Computed values

## a-InGaZnO4 cooled at a rate of 270 × 10¹² K/s, Zn atom (neighbours O at 1.94, 2.07 and 2.08 Å; nearest metal In at 2.82 Å; 1.66 Å from the defect) with the most spin in its sphere at an O vacancy with one H 3.0 Å away (charge 0; as H on metal; the missing O was bonded to 1 In, 1 Ga and 1 Zn; the metals nearest to the vacant site are Zn at 1.7 Å, In at 2.1 Å, Ga at 2.5 Å, Zn at 3.2 Å and Zn at 3.5 Å)
r2SCAN results
remark: not checked against measurements; a learned potential made the glass; the isotropic part lacks core polarization; this form is never the stable one in HSE06
isotropic part of the ⁶⁷Zn hyperfine interaction: 401 MHz
smallest-magnitude principal value of the ⁶⁷Zn hyperfine tensor: 390 MHz
intermediate-magnitude principal value of the ⁶⁷Zn hyperfine tensor: 392 MHz
largest-magnitude principal value of the ⁶⁷Zn hyperfine tensor: 421 MHz

## a-GaZnO (Ga:Zn = 1:2), Zn atom (neighbours O at 1.93, 1.96 and 2.07 Å; nearest metal Zn at 3.00 Å; 1.74 Å from the defect) at an O vacancy with one H 2.9 Å away (charge 0; as H on metal; the missing O was bonded to 1 Ga and 3 Zn; the metals nearest to the vacant site are Zn at 1.7 Å, Zn at 1.9 Å, Ga at 3.4 Å, Zn at 3.4 Å and Ga at 3.6 Å)
HSE06 on r²SCAN geometries results
remark: not checked against measurements; a learned potential made the glass; the isotropic part lacks core polarization; this form is never the stable one in HSE06
isotropic part of the ⁶⁷Zn hyperfine interaction: 300 MHz
smallest-magnitude principal value of the ⁶⁷Zn hyperfine tensor: 290 MHz
intermediate-magnitude principal value of the ⁶⁷Zn hyperfine tensor: 293 MHz
largest-magnitude principal value of the ⁶⁷Zn hyperfine tensor: 316 MHz

## a-InZnO (In:Zn = 1:5), Zn atom (neighbours O at 1.87 and 1.98 Å; H at 1.75 Å; nearest metal Zn at 2.47 Å; 1.65 Å from the defect) at an O vacancy holding one H (charge 0; as H on metal; the missing O was bonded to 1 In and 3 Zn; nearest metals Zn at 1.7 Å, Zn at 2.0 Å, Zn at 2.2 Å, In at 2.7 Å and Zn at 3.2 Å)
HSE06 on r²SCAN geometries results
remark: not checked against measurements; a learned potential made the glass; the isotropic part lacks core polarization
isotropic part of the ⁶⁷Zn hyperfine interaction: 138 MHz
smallest-magnitude principal value of the ⁶⁷Zn hyperfine tensor: 125 MHz
intermediate-magnitude principal value of the ⁶⁷Zn hyperfine tensor: 126 MHz
largest-magnitude principal value of the ⁶⁷Zn hyperfine tensor: 164 MHz

## amorphous indium gallium zinc oxide with an atomic ratio of In:Ga:Zn = 2:1:2, Zn atom (neighbours O at 1.90, 1.92 and 1.95 Å; nearest metal Ga at 2.88 Å; 1.6 Å from the defect) at an O vacancy with one H 3.8 Å away (charge 0; as H on metal; the missing O was bonded to 2 In and 1 Zn; the metals nearest to the vacant site are Zn at 1.6 Å, Ga at 1.8 Å, Zn at 2.2 Å, Zn at 3.1 Å and In at 3.1 Å)
HSE06 on r²SCAN geometries results
remark: not checked against measurements; a learned potential made the glass; the isotropic part lacks core polarization; this form is never the stable one in HSE06
isotropic part of the ⁶⁷Zn hyperfine interaction: 102 MHz
smallest-magnitude principal value of the ⁶⁷Zn hyperfine tensor: 91.0 MHz
intermediate-magnitude principal value of the ⁶⁷Zn hyperfine tensor: 93.0 MHz
largest-magnitude principal value of the ⁶⁷Zn hyperfine tensor: 120 MHz

## amorphous indium gallium zinc oxide with an atomic ratio of In:Ga:Zn = 3:1:1, Zn atom (neighbours O at 1.94, 1.99 and 2.00 Å; H at 1.74 Å; nearest metal In at 2.85 Å; 1.74 Å from the defect) at an O vacancy holding one H (charge 0; as H on metal; the missing O was bonded to 2 In and 1 Zn; nearest metals In at 1.9 Å, Zn at 2.0 Å, In at 2.5 Å, Ga at 3.3 Å and In at 3.5 Å)
HSE06 on r²SCAN geometries results
remark: not checked against measurements; a learned potential made the glass; it may ionize in a larger cell; the isotropic part lacks core polarization; this form is never the stable one in HSE06
isotropic part of the ⁶⁷Zn hyperfine interaction: -3.2 MHz
smallest-magnitude principal value of the ⁶⁷Zn hyperfine tensor: 1.6 MHz
intermediate-magnitude principal value of the ⁶⁷Zn hyperfine tensor: -4.0 MHz
largest-magnitude principal value of the ⁶⁷Zn hyperfine tensor: -7.3 MHz

## amorphous indium gallium zinc oxide with an atomic ratio of In:Ga:Zn = 1:2:1, Zn atom (neighbours O at 1.94, 1.97, 2.01 and 2.05 Å; nearest metal In at 2.96 Å; 4.78 Å from the defect) at an O vacancy with two H 2.4 and 2.7 Å away (charge +1; as H2; the missing O was bonded to 1 In, 1 Ga and 1 Zn; the metals nearest to the vacant site are Ga at 2.0 Å, Zn at 2.0 Å, In at 2.9 Å, Ga at 3.1 Å and Ga at 3.2 Å)
LAK on r²SCAN geometries results
remark: not checked against measurements; a learned potential made the glass; the isotropic part lacks core polarization; this form is never the stable one in HSE06
isotropic part of the ⁶⁷Zn hyperfine interaction: 12.0 MHz
smallest-magnitude principal value of the ⁶⁷Zn hyperfine tensor: 11.2 MHz
intermediate-magnitude principal value of the ⁶⁷Zn hyperfine tensor: 11.5 MHz
largest-magnitude principal value of the ⁶⁷Zn hyperfine tensor: 13.2 MHz

## amorphous In-Ga-Zn oxide (In:Ga:Zn = 1:1:4), metal with the most spin at an O vacancy (charge +1)
r2SCAN results
remark: not checked against measurements; a learned potential made the glass; the isotropic part lacks core polarization; such forms are almost never the stable ones; most sites may ionize in a larger cell
isotropic ⁶⁷Zn hyperfine coupling, mean over 10 sites where that is Zn: 288 MHz
minimum isotropic hyperfine coupling constant of ⁶⁷Zn over 10 sites where that is Zn: 220 MHz
⁶⁷Zn isotropic hfc, maximum among 10 sites occupied by Zn: 396 MHz
⁶⁷Zn isotropic hyperfine constant a_iso, 1σ over 10 sites where that metal is Zn: 65 MHz

## a-InZnO (In:Zn = 2:1), Zn atom (neighbours O at 1.93, 1.95 and 2.05 Å; H at 1.72 Å; nearest metal Zn at 2.81 Å; 1.72 Å from the defect) at an O vacancy with one H 3.3 Å away (charge 0; as H on metal; the missing O was bonded to 1 In and 2 Zn; the metals nearest to the vacant site are In at 2.0 Å, In at 2.0 Å, In at 2.6 Å, In at 2.7 Å and In at 3.8 Å)
HSE06 on r²SCAN geometries results
remark: not checked against measurements; a learned potential made the glass; it may ionize in a larger cell; the isotropic part lacks core polarization; this form is never the stable one in HSE06
isotropic part of the ⁶⁷Zn hyperfine interaction: 22.3 MHz
smallest-magnitude principal value of the ⁶⁷Zn hyperfine tensor: 19.6 MHz
intermediate-magnitude principal value of the ⁶⁷Zn hyperfine tensor: 20.6 MHz
largest-magnitude principal value of the ⁶⁷Zn hyperfine tensor: 26.7 MHz